Computed values

According to r²SCAN, orthorhombic Al3InAs3P in #38 has a formation energy of -0.56 eV per atom.